First-principles data

Ni9Hf7Ti2 (Cm) was studied in WC (remark: doubtful: it includes the strain energy of another functional's geometry), where its alloy formation enthalpy from the P31m parent compounds NiTi and NiHf equals 9.824 meV/atom.